linear response in PBEsol run on intermetallic LaY (I41/amd, #141) finished: electron-phonon coupling λ = 1.49
linear response in PBEsol run on intermetallic NaPb6Sn (P4/mmm, #123) finished: electron-phonon coupling λ = 0.93